With DFT-r2SCAN, we obtain for tantalum oxide phosphate in Cc (remark: signs depend on the cell's orientation) a d<sub>33</sub> (SHG) of -5.61 pm/V, a d<sub>13</sub> (SHG) of -2.33 pm/V, a d<sub>11</sub> (SHG) of -1.81 pm/V, a d<sub>31</sub> (SHG) of -1.80 pm/V, a d<sub>32</sub> (SHG) of -0.49 pm/V and a d<sub>12</sub> (SHG) of -0.22 pm/V.